Simulation summary

SnS(001) surface in No. 129, 11.5 Å thick; MVS; theoretical bandgap: 1.19 eV; vs measured: bulk SnS (orthorhombic, Pnma): band gap 1.1 eV (approximate)
Ca2Ir2GaGe in No. 99; hybrid DFT (HSE06); theoretical bandgap: 0.00 eV
MnRu2As in Fm-3m, (110) surface, 8.4 Å film; DFT (r2SCAN); theoretical bandgap: 0.00 eV
Cu2Fe2Co2SnGe3 in No. 25; PBEsol+DMFT; theoretical bandgap: 0.00 eV